Crystal	Symmetry	System	Functional	Remark	Result
Sc4Ir2PdZn	R-3m, rhombohedral	neutral Pd_Zn center, 32-atom cell, from the pure elements	vdW-DF3-opt1	doubtful: it includes the strain energy of another functional's geometry	formation enthalpy -1.06 eV
RbC2O2	P-1	N substituting for C, 1 in 12	LDA	-	total spin magnetic moment of the cell 1 Bohr magnetons; maximum spin magnetic moment on a single atom 0.294 Bohr magnetons